[GGA-PBEsol] Pt₃Fe₃Cu₂ in Cmmm, lattice fixed to that of Ni₃Fe₃Cu₂: theoretical bandgap energy = 0.00 eV